We ran r2SCAN meta-GGA on interstitial H (charge 0; as H on metal; nearest metals Zn at 1.8 Å, Zn at 2.1 Å, In at 2.6 Å, Zn at 2.8 Å and In at 3.1 Å) in InGaZnO4 quenched into the amorphous state at 3 K ps⁻¹ (remark: not checked against measurements; a learned potential made the glass; the structure isn't a minimum in HSE06; this form is never the stable one in HSE06) and found that its standard deviation of the whole ESR pattern from In, Ga and H hyperfine splittings is 20.5 mT, its standard deviation of the whole ESR pattern from In, Ga and H hyperfine splittings (without the nucleus that adds most) is 8.1 mT and its participation ratio of the spin (as a share of a cell of about 170 atoms) is 0.033.